Calculated properties

With rev-vdW-DF2, we obtain for the band of the Si-O stretch of OH bonded to Hf and Si (one mode per cell) at the reacting site after the step O-H* + HfCp(NMe2)3 → O-Hf(NMe2)3* + CpH on Q³ α-cristobalite SiO2(101) surface (4.9 SiOH nm⁻²) (lateral cell size 1.6 nm²) (remark: not checked against measurements; the product may have lower forms) an infrared intensity (per cell, field normal to the surface) of 88 km/mol.